Simulation summary

With DFT-r2SCAN, we obtain for trigonal Mg2Ag3In(10-10) surface (space group P-3m1) (film 12.2 angstroms in thickness) a surface energy of 0.93 J/m2. With HISS, we obtain for tetragonal BaMgO2(1 0 0) surface (space group P4/nmm) (film 9.8 angstroms in thickness) (remark: doubtful: it includes the strain energy of another functional's geometry) a surface energy of 1.01 J/m2.